Si₆Ta₂V [C222] / PET-MAD-S 1.6 (machine-learned potential) / bulk modulus 169 GPa
Cl₃LiN₃Na₂Sc₃ [Cm] / PET-MAD-S 1.6 (machine-learned potential) / bulk modulus 64 GPa